First-principles data

Ba3Mg3Zn8 [Immm]
functional: r2SCAN meta-GGA
electron occupation of the 5p subshell per barium atom: 6.0
barium 5p band centre (filled states only, Fermi level at zero): -13.63 eV
electron occupation of the 3d subshell per zinc atom: 10
zinc 3d band centre (filled states only, Fermi level at zero): -7.30 eV

CaNi4P2 [P42/mnm]
functional: r2SCAN meta-GGA
electron occupation of the 3d subshell per nickel atom: 8.9
nickel 3d band centre (filled states only, Fermi level at zero): -2.18 eV
electron occupation of the 3p subshell per phosphorus atom: 4.0
phosphorus 3p band centre (filled states only, Fermi level at zero): -4.81 eV

RhIrGe4 [C2/c]
functional: r2SCAN meta-GGA
electron occupation of the 4p subshell per germanium atom: 2.5
germanium 4p band centre (filled states only, Fermi level at zero): -4.00 eV

Hf2Rh3In2 [R-3m]
functional: r2SCAN meta-GGA
electron occupation of the 5p subshell per indium atom: 2.2
indium 5p band centre (filled states only, Fermi level at zero): -3.32 eV

Au7Zn2Al [P3m1]
functional: r2SCAN meta-GGA
electron occupation of the 5d subshell per gold atom: 9.7
gold 5d band centre (filled states only, Fermi level at zero): -4.72 eV
electron occupation of the 3d subshell per zinc atom: 10
zinc 3d band centre (filled states only, Fermi level at zero): -7.65 eV
electron occupation of the 3p subshell per aluminum atom: 2.5
aluminum 3p band centre (filled states only, Fermi level at zero): -4.34 eV

TbOs2 [P63/mmc]
functional: r2SCAN meta-GGA
electron occupation of the 5d subshell per terbium atom: 2.2
terbium 5d band centre (filled states only, Fermi level at zero): -2.73 eV
electron occupation of the 5d subshell per osmium atom: 6.9
osmium 5d band centre (filled states only, Fermi level at zero): -2.98 eV

Ti2Co3In [P-3m1]
functional: r2SCAN meta-GGA
electron occupation of the 3d subshell per titanium atom: 2.9
titanium 3d band centre (filled states only, Fermi level at zero): -2.13 eV
electron occupation of the 3d subshell per cobalt atom: 7.9
cobalt 3d band centre (filled states only, Fermi level at zero): -2.04 eV
electron occupation of the 5s subshell per indium atom: 1.2
indium 5s band centre (filled states only, Fermi level at zero): -6.76 eV

La3SnTe2 [C2/c]
functional: r2SCAN+rVV10
electron occupation of the 5d subshell per lanthanum atom: 2.1
lanthanum 5d band centre (filled states only, Fermi level at zero): -2.66 eV
electron occupation of the 4f subshell per lanthanum atom: 0.2
lanthanum 4f band centre (filled states only, Fermi level at zero): -1.94 eV
electron occupation of the 5s subshell per tin atom: 1.4
tin 5s band centre (filled states only, Fermi level at zero): -6.94 eV

La3NiSn2 [Pnma]
functional: r2SCAN meta-GGA
electron occupation of the 5d subshell per lanthanum atom: 2.1
lanthanum 5d band centre (filled states only, Fermi level at zero): -1.73 eV
electron occupation of the 4f subshell per lanthanum atom: 0.1
lanthanum 4f band centre (filled states only, Fermi level at zero): -1.20 eV
electron occupation of the 3d subshell per nickel atom: 8.9
nickel 3d band centre (filled states only, Fermi level at zero): -1.63 eV

CsVOCl4 [C2]
functional: r2SCAN+rVV10
electron occupation of the 3p subshell per chlorine atom: 5.4
DOS-weighted average of E − E_VBM over occupied Cl 3p states: -1.69 eV

LaMgSn [Pnma]
functional: r2SCAN meta-GGA
electron occupation of the 5p subshell per tin atom: 3.5
tin 5p band centre (filled states only, Fermi level at zero): -2.24 eV

Sr2Mn3(HPO4)2(PO4)2 [P21/c]
functional: r2SCAN+U
electron occupation of the 3d subshell per manganese atom: 5.2
DOS-weighted average of E − E_VBM over occupied Mn 3d states: -2.16 eV
electron occupation of the 1s subshell per hydrogen atom: 0.4
DOS-weighted average of E − E_VBM over occupied H 1s states: -9.12 eV
electron occupation of the 3p subshell per phosphorus atom: 1.1
DOS-weighted average of E − E_VBM over occupied P 3p states: -6.26 eV

HfNiRhGa [F-43m]
functional: r2SCAN meta-GGA
electron occupation of the 4s subshell per gallium atom: 1.1
gallium 4s band centre (filled states only, Fermi level at zero): -7.61 eV
electron occupation of the 4p subshell per gallium atom: 2.5
gallium 4p band centre (filled states only, Fermi level at zero): -3.68 eV

GaSnTaO6 [P-31c]
functional: r2SCAN meta-GGA
electron occupation of the 5p subshell per tin atom: 0.9
DOS-weighted average of E − E_VBM over occupied Sn 5p states: -4.09 eV
electron occupation of the 5d subshell per tantalum atom: 2.3
DOS-weighted average of E − E_VBM over occupied Ta 5d states: -3.71 eV
electron occupation of the 2p subshell per oxygen atom: 4.9
DOS-weighted average of E − E_VBM over occupied O 2p states: -2.32 eV

Pd9AuTe2 [P4/mmm]
functional: r2SCAN meta-GGA
electron occupation of the 5p subshell per tellurium atom: 3.7
tellurium 5p band centre (filled states only, Fermi level at zero): -5.51 eV

Ca2NiIrSn4 [Amm2]
functional: r2SCAN meta-GGA
electron occupation of the 3d subshell per nickel atom: 9.0
nickel 3d band centre (filled states only, Fermi level at zero): -1.95 eV
electron occupation of the 5d subshell per iridium atom: 8.3
iridium 5d band centre (filled states only, Fermi level at zero): -2.74 eV
electron occupation of the 5s subshell per tin atom: 1.5
tin 5s band centre (filled states only, Fermi level at zero): -7.71 eV

Nb12Ga3Ge [Pmmm]
functional: r2SCAN meta-GGA
electron occupation of the 4d subshell per niobium atom: 4.3
niobium 4d band centre (filled states only, Fermi level at zero): -1.91 eV
electron occupation of the 4s subshell per gallium atom: 1.0
gallium 4s band centre (filled states only, Fermi level at zero): -7.08 eV
electron occupation of the 4p subshell per gallium atom: 2.3
gallium 4p band centre (filled states only, Fermi level at zero): -2.67 eV

Ni12SiSb3 [P4/mmm]
functional: r2SCAN meta-GGA
electron occupation of the 5p subshell per antimony atom: 3.5
antimony 5p band centre (filled states only, Fermi level at zero): -5.58 eV

Ca2YAgAu2In3 [Amm2]
functional: r2SCAN meta-GGA
electron occupation of the 5s subshell per indium atom: 1.4
indium 5s band centre (filled states only, Fermi level at zero): -5.57 eV
electron occupation of the 5p subshell per indium atom: 2.6
indium 5p band centre (filled states only, Fermi level at zero): -2.35 eV

Sr4RhAg3 [Pmm2]
functional: r2SCAN meta-GGA
electron occupation of the 4d subshell per rhodium atom: 9.0
rhodium 4d band centre (filled states only, Fermi level at zero): -1.26 eV
electron occupation of the 4d subshell per silver atom: 9.9
silver 4d band centre (filled states only, Fermi level at zero): -5.02 eV

LiScSi2O6 [C2/c]
functional: r2SCAN meta-GGA
electron occupation of the 3d subshell per scandium atom: 1.2
DOS-weighted average of E − E_VBM over occupied Sc 3d states: -2.61 eV
electron occupation of the 3p subshell per silicon atom: 0.9
DOS-weighted average of E − E_VBM over occupied Si 3p states: -4.05 eV
electron occupation of the 2p subshell per oxygen atom: 5.1
DOS-weighted average of E − E_VBM over occupied O 2p states: -2.23 eV

Ca4IrSn [C2/c]
functional: r2SCAN meta-GGA
electron occupation of the 5d subshell per iridium atom: 8.8
iridium 5d band centre (filled states only, Fermi level at zero): -2.09 eV
electron occupation of the 5s subshell per tin atom: 1.7
tin 5s band centre (filled states only, Fermi level at zero): -7.12 eV
electron occupation of the 5p subshell per tin atom: 4.3
tin 5p band centre (filled states only, Fermi level at zero): -1.62 eV

Y2GeMoO8 [I-4]
functional: r2SCAN meta-GGA
electron occupation of the 4d subshell per molybdenum atom: 3.3
DOS-weighted average of E − E_VBM over occupied Mo 4d states: -4.86 eV
electron occupation of the 2p subshell per oxygen atom: 4.9
DOS-weighted average of E − E_VBM over occupied O 2p states: -2.38 eV

CeHO [R-3m]
functional: r2SCAN meta-GGA
electron occupation of the 1s subshell per hydrogen atom: 1.2
DOS-weighted average of E − E_VBM over occupied H 1s states: -4.00 eV